{"compound": "Sc4RhPd3", "space_group": "P4/mmm", "system": "(110) surface, film 6.8 angstroms in thickness", "method": "HSE06", "work function [eV]": 3.72}
{"compound": "ScHf2Si2", "space_group": "P4/mbm", "system": "(100) surface, film 3.5 angstroms in thickness", "method": "r2SCAN", "work function [eV]": 3.53}